{"formula": "hafnium tin sulfide (HfSnS4)", "sg": "Imma, #74", "xc": "DFT (PBE)", "electron band mass [mₑ]": 0.18}
{"formula": "copper gallium sulfide (CuGaS2)", "sg": "Pmn21, #31", "xc": "PW91", "remark": "doubtful: it includes the strain energy of another functional's geometry", "formation energy from the elements [eV per atom]": -0.52}